DFT results

* ZrTiTa₃Si₄ (zirconium titanium tantalum silicide) (space group P2₁): r2SCAN+SOC (remark: doubtful: it includes the strain energy of another functional's geometry) mixing energy relative to Ti₂Ta₃Si₄ and Zr₂Ta₃Si₄ in the P21/c structure 5.177 meV per atom